Simulation summary

## a-InGaZnO<sub>4</sub> (low density, 5.53 g/cc), Ga atom (bonded to 4 O; 3.18 Å from the defect) at interstitial H (charge -1; as H on metal; nearest metals Zn at 1.6 Å, Zn at 2.0 Å, Zn at 2.6 Å, Ga at 3.1 Å and Ga at 3.2 Å)
DFT-r2SCAN results
remark: such values missed their lab check; a learned potential made the glass; usually not the lowest form at this charge
gallium-71 quadrupolar coupling C_Q: 18.5 MHz
EFG tensor asymmetry: 0.26